First-principles data

DFT-PBEsol run on ordered In0.5Ga0.5P0.5Sb0.5 [Pm] finished: mean interatomic distance between indium and its 4 nearest neighbouring atoms = 2.668 Å, mean interatomic distance between gallium and its 4 nearest neighbouring atoms = 2.535 Å
DFT-PBE run on Pb2SnSe3 [P-3m1], In substituting for Sn (In_Sn), 1 in 4 finished: energy of substitution = 0.24 eV